compound & case & method & D(E) averaged from about 0.4 eV below to about 0.4 eV above EF [states/eV per atom] \\
\hline
Ag & Li_Ag defect, 1 in 27 & WC & 0.300 \\